DFT results

Be3Cd4SeTe6 [Cm] was studied in GGA-PBEsol, where its mean distance from the Be site to its 4 nearest neighbours equals 2.462 Å.